optB86b-vdW on r2SCAN geometries predicts that Fe hopping between interstitial positions in zirconium (Zr) (P6$_{3}$/mmc) (remark: the same calculation in r2SCAN missed its lab check) has a maximum saddle-point energy along the path, referenced to the guest atom on a substitutional site of 0.20 eV.

r²SCAN predicts that Be hopping between interstitial positions in tantalum (Ta) (Im$\bar{3}$m) (remark: this method missed its lab check) has a maximum saddle-point energy along the path, referenced to the guest atom on a substitutional site of 1.76 eV.